Formula & System & Method & Remark & Result \\
\hline
amorphous SiO2 with 4.1 OH per nm² & dichlorobis(cyclopentadienyl)hafnium adsorbed on a full inhibitor layer of bis(dimethylamino)dimethylsilane (bound by SiMe2(NMe2)2 + H* → SiC4H12N* + C2H7N; 2.1 per nm²), 1.45 nm² cell & rev-vdW-DF2//r²SCAN+rVV10 & not checked against measurements; one patch of a glass that a learned potential made; the slab has a lower form & energy change on adsorption of the intact molecule (negative if bound) -0.81 eV \\
Si2Cl6 on the Si-terminated IrSi(011) surface (axes b < a < c) & - & detailed balance with unit sticking on rev-vdW-DF2 & this method missed its lab check on binding energies & log10 of the desorption rate constant in s⁻¹ at 200 °C 11.6; log10 of the desorption rate constant in s⁻¹ at 300 °C 12.4; log10 of the desorption rate constant in s⁻¹ at 400 °C 13.0 \\
NaTaO3 crystallized in a perovskite lattice & (001) film at +1% biaxial strain, space group P21/m, pseudocubic axes a ≤ b, single domain at 0 K and fixed strain & r²SCAN+rVV10 with PBEsol's Born charges and ε∞ & this method missed its lab check; the soft mode is very sensitive to the pseudopotentials & ΔD/(ε0 ΔE) normal to the film between E = ±1 MV/cm 86.7; out-of-plane ΔP at 1 MV/cm 7.58 μC/cm2; dielectric energy storage density under a field of 1 MV/cm perpendicular to the film 3.64 J/cm³ \\
pseudomorphic ruthenium on niobium (100) & 2 monolayers & r²SCAN+rVV10 & - & work function 4.80 eV; nearest-neighbor distance from the first layer to substrate Nb 2.80 Å; Bader charge q per atom, first atomic layer -0.48 e; magnitude of the topmost atomic layer's Hirshfeld magnetic moment per atom (spin only) 0.00 μB; top-layer εd relative to EF -1.45 eV \\
the reaction Co(PF3)2* → Co(PF3)* + PF3* on Co/Si-terminated CoSi(100) & - & optB88-vdW//rev-vdW-DF2 & this method puts whole depositions too far uphill; a bond is so stretched that an adsorbate may be little more than its pieces & reaction energy with each species adsorbed separately -0.04 eV \\
rock salt GaN with Zn on 33.3% of the cation sites and Ta on 16.7% of the cation sites & stress-free, one quasi-random Ga24Zn16Ta8N48 cell & r2SCAN & the same calculation in r2SCAN+rVV10 missed its lab check & energy referenced to the wurtzite polymorph 514.8 meV per formula unit \\
clean Si(111)-2×2 with adatoms & band of the rock of BH2 bonded to Si (one mode per cell) at the reacting site after the step BH3(g) → BH2* + H* (at an adatom and the nearest rest atom (bare Si and bare Si)), 1.5 nm² cell & r²SCAN+rVV10 & not checked against measurements; this method's intensities are noisy on Si and Ge, and weak ones by twofold or more; the product may have lower forms & infrared intensity per cell for polarization perpendicular to the surface 0.0 km/mol \\
non-crystalline In–Ga–Zn oxide with [In]:[Ga]:[Zn] = 4:2:3 & O atom (bonded to 2 In and 2 Zn; 3.63 Å from the defect) at interstitial H (charge -1; as a hydroxyl; nearest metals Zn at 2.3 Å, Zn at 2.3 Å, Zn at 2.5 Å, In at 2.7 Å and In at 3.1 Å) & LAK on r²SCAN geometries & such values missed their lab check; a learned potential made the glass; it may ionize in a larger cell; metals trap two of the electrons, and in HSE06 such forms are almost never as stable as charge +1 & nuclear quadrupole coupling constant C_Q of ¹⁷O -2.54 MHz \\